{"formula": "clean Ru(0001) surface", "case": "reaction [C2H3O2]* + Ru(PhEt)(Et-chd) → [C2H3O2]Ru(PhEt)* + Et-chd (Ru(PhEt)(Et-chd) = (1-ethyl-1,4-cyclohexadiene)(ethylbenzene)ruthenium) at a full inhibitor layer of acetic acid (bound by AcOH → C2H3O2* + ½ H2; 7.6 per nm²), in-plane cell area 1.57 nm²", "xc": "rev-vdW-DF2//r²SCAN+rVV10", "remark": "not checked against measurements; a higher saddle may lie on the way; from a constrained structure, not a true saddle", "saddle-point energy relative to the isolated reactants [eV]": 3.13, "activation barrier from the adsorbed state [eV]": 3.58}
{"formula": "Ru(EtCp)2 adsorbed on β-Si3N4(0001) with 6.0 F and 6.0 NH per nm²", "case": "non-dissociative adsorption, θ = 0.67 nm⁻²", "xc": "r²SCAN+rVV10", "nearest nonbonded approach of adsorbate H to surface F [Å]": 2.38}
{"formula": "Al/Ir-terminated IrAl(110) with F in a subsurface interstitial position", "case": "F coverage of 2.0 atoms/nm², most favorable site 2.15 to 4.3 Å beneath the surface", "xc": "BEEF-vdW on rescaled rev-vdW-DF2 geometries", "remark": "the same calculation in rev-vdW-DF2 missed its lab check on pure metals; reference state: has an imaginary mode, so a lower structure may lie near", "energy relative to adsorbed F [eV]": 5.52}
{"formula": "NaCl-type HfC", "xc": "rev-vdW-DF2", "volume [Å³ per atom]": 12.4}
{"formula": "an isolated pair of neutral Ga and Cs atoms", "case": "lowest electronic state found, spin-unrestricted", "xc": "scalar-relativistic r²SCAN", "difference between the numbers of majority- and minority-spin electrons at 0.9 Å": 2, "difference between the numbers of majority- and minority-spin electrons at 1 Å": 2, "difference between the numbers of majority- and minority-spin electrons at 1.1 Å": 2, "difference between the numbers of majority- and minority-spin electrons at 1.2 Å": 2, "difference between the numbers of majority- and minority-spin electrons at 1.3 Å": 2, "difference between the numbers of majority- and minority-spin electrons at 1.4 Å": 2}
{"formula": "Si(100)-(2×1) slab with one OH at the same end of every dimer in a row and one H at the opposite end", "case": "reacted C2H4 (inserted into a surface Si-Si bond), adsorption density 0.85 nm⁻²", "xc": "r²SCAN on r²SCAN+rVV10 geometries", "remark": "other products may be lower", "adsorbate-induced vacuum level shift relative to the adsorbate-free surface [eV]": -0.18}
{"formula": "Sn–W pair (neutral atoms, isolated)", "case": "lowest-energy state found, zero impact parameter, as a function of c.m. collision energy", "xc": "scalar-relativistic CCSD(T)", "remark": "not checked against measurements; lacks spin-orbit coupling, which matters here", "distance of closest approach r_0 at E = 1 eV [Å]": 2.049, "distance of closest approach r_0 at E = 3 eV [Å]": 1.955, "distance of closest approach r_0 at E = 10 eV [Å]": 1.763, "distance of closest approach r_0 at E = 30 eV [Å]": 1.530, "distance of closest approach r_0 at E = 100 eV [Å]": 1.245}
{"formula": "the reaction Al(CH3CH(CH2)CH3)2* + TiI4* → Al(CH3CH(CH2)CH3)2I* + TiI3* on Al-terminated γ-TiAl(110)", "xc": "harmonic transition-state theory on r²SCAN+rVV10//rev-vdW-DF2", "remark": "the same calculation in rev-vdW-DF2 missed its lab check on barriers; the energy of spin polarization is rev-vdW-DF2's; the program warned about an electronic state; close to its periodic image, so may depend on the cell's size; no saddle was found on the path; the slab's lower magnetic state isn't used", "log10 of the backward rate constant in site⁻¹ s⁻¹ at 300 °C and unit coverages": 0.1}
{"formula": "SiBrI2* → SiBrI* + I* on the Si-terminated NbSi2(10-12) surface", "xc": "harmonic transition-state theory on rev-vdW-DF2", "remark": "this method missed its lab check on barriers", "log10 k_fwd (s⁻¹) at 200 °C": 11.7, "log10 k_fwd (s⁻¹) at 300 °C": 11.8, "log10 k_fwd (s⁻¹) at 400 °C": 11.9, "log10 of the backward rate constant in site⁻¹ s⁻¹ at 300 °C and unit coverages": 7.2}
{"formula": "Σ5 (430)/(100)[001] asymmetric tilt grain boundary in fcc Ir", "xc": "PBEsol + SOC + Landauer transport", "remark": "the same calculation in r2SCAN missed its lab check; may not be converged", "ASR (area-specific resistance) [fΩ m²]": 0.771, "average electron reflection coefficient, incident from the (430) grain [%]": 60.0, "average electron reflection coefficient, incident from the (100) grain [%]": 59.6, "Landauer–Büttiker conductance per unit area [×10¹⁵ S/m²]": 0.7760}
{"formula": "TiBr2 + Cl⁺ dissociation channel of isolated TiClBr2⁺", "xc": "ωB97M-V//ωB97X-D3(BJ)", "remark": "not checked against measurements; unsure, as CCSD(T) disagrees", "ΔE of dissociation at 0 K [eV]": 8.28}
{"formula": "fcc-Rh(111)/rs-TaN(111)/fcc-Rh(111) with an Ta-terminated, 7-atomic-layer TaN film", "case": "layers given from bottom to top, coincidence supercell of 4:3:4 surface cells, strain ≤ 0.1%, close-packed directions rotated by 30° then 30° from one crystal to the next, both leads in the same orientation", "xc": "DFT (r2SCAN)", "remark": "an idealized interface", "σ_Bader(Rh, bottom) [e/nm²]": -6.9, "electrons lost per unit area by the TaN (Bader analysis, negative if gained) [e/nm²]": 13.7, "upper rhodium net Bader charge per unit area [e/nm²]": -6.9}
{"formula": "Σ43 (761)[-111] symmetric tilt grain boundary in fcc Rh", "xc": "DFT (PBEsol)", "remark": "not checked against measurements; a lower structure may exist; may depend on the cell's size", "interfacial work of separation [J/m²]": 4.42}
{"formula": "CH3OH* decomposition to CH3* + OH* on an Si-terminated PtSi(011) slab with axes labelled so that b < a < c", "xc": "RPBE//rev-vdW-DF2", "activation barrier relative to the adsorbed reactant [eV]": 0.75, "transition-state energy referenced to the vapor-phase reactant [eV]": 0.50}
{"formula": "P42/nmc tetragonal Hf0.5Zr0.5O2 containing 12.5% tin on the metal sites", "case": "stress-free, Hf14Zr14Sn4O64 SQS supercell, one configuration", "xc": "DFT (r2SCAN)", "remark": "not checked against measurements", "short lattice constant of the pseudocubic cell [Å]": 5.085, "pseudocubic lattice parameter b_pc, with a_pc ≤ b_pc ≤ c_pc [Å]": 5.086, "largest of the three pseudocubic cell lengths [Å]": 5.269}
{"formula": "formation of Si(OOH)(SiH3)3 and H2 from H2O2 and SiH(SiH3)3 in aqueous solution", "case": "1 molar in pure water, molecules treated as undissociated, explicit solvent omitted", "xc": "PBE0-D3(BJ)/SMD//B3LYP-D4", "remark": "checked against only a few measurements", "Gibbs free energy change for the reaction at 25 °C [kJ/mol]": -11.9}